First-principles data

Formula; Symmetry; System; Functional; Remark; Result
tetragonal Mo2 Nb1 Si8 W1; P4/mmm; -; DFT (PBEsol); -; "min. optical phonon freq. at Γ (imag. as negative) 102.1 cm^-1; 300 K lattice-scattering resistivity in the basal plane 17.09 uOhm cm; c-axis resistivity due to electron-phonon scattering at room temperature 43.75 uOhm cm; EPC constant λ 0.190; mean free path le of conduction electrons at room temperature 16.64 nm"
rhombohedral Ag1 I6 Li1 Pb2; R3; at 2 GPa; DFT (PBEsol); -; "min. optical phonon freq. at Γ (imag. as negative) 31.92 cm^-1; direction-averaged optical dielectric constant 6.954; orientationally averaged refractive index in the long-wavelength limit 2.637"
rhombohedral Au1 Ga1 Sr1 Zn1; R3m; -; HSE06 hybrid DFT; -; min. optical phonon freq. at Γ (imag. as negative) 58.20 cm^-1
monoclinic As1 Co2 S2 Sb1; P2_1; +1% uniaxial strain along [001]; PET-OMat-S+D3(BJ) (machine-learned potential); -; min. optical phonon freq. at Γ (imag. as negative) 119.2 cm^-1
Ag5Pd; R32; on the lattice of Ag5In; DFT (PBEsol); -; min. optical phonon freq. at Γ (imag. as negative) 66.62 cm^-1
orthorhombic Ag1 Al3 Ti2; Cmmm; +1.5% biaxial strain in the (010) plane; EAM (force field); doubtful: it relaxed to a cell whose proportions differ from the given one's by over 8%; min. optical phonon freq. at Γ (imag. as negative) 100.5 cm^-1
tetragonal Bi1 In2 Ni4 Sb1 Ti4; I-4; -1% biaxial strain in the (001) plane; HSEsol; -; min. optical phonon freq. at Γ (imag. as negative) 95.94 cm^-1
orthorhombic C3 Ca3 Se1; Cmmm; +0.5% uniaxial strain along [010]; PET-MAD-S 1.6+D3(BJ) (machine-learned potential); -; min. optical phonon freq. at Γ (imag. as negative) 51.17 cm^-1
RbLiTeBr6; P312; -; DFT (PBEsol); -; "min. optical phonon freq. at Γ (imag. as negative) 27.28 cm^-1; direction-averaged optical dielectric constant 3.713; orientationally averaged refractive index in the long-wavelength limit 1.927; Δn (ne − no) -0.233"
tetragonal Ga1 Nb1 O6 Sr2; I4/m; -; DFT (PBEsol); -; "min. optical phonon freq. at Γ (imag. as negative) 15.81 cm^-1; direction-averaged optical dielectric constant 4.818; orientationally averaged refractive index in the long-wavelength limit 2.195; Δn (ne − no) 0.013"
Mg6PtGa2; P-62m; -; DFT (PBEsol); -; min. optical phonon freq. at Γ (imag. as negative) 59.96 cm^-1
tetragonal La1 Y4; I4/m; -; DFT (PBEsol); -; "min. optical phonon freq. at Γ (imag. as negative) 72.19 cm^-1; 300 K lattice-scattering resistivity in the basal plane 99.52 uOhm cm; c-axis resistivity due to electron-phonon scattering at room temperature 59.49 uOhm cm; EPC constant λ 0.717; mean free path le of conduction electrons at room temperature 1.848 nm"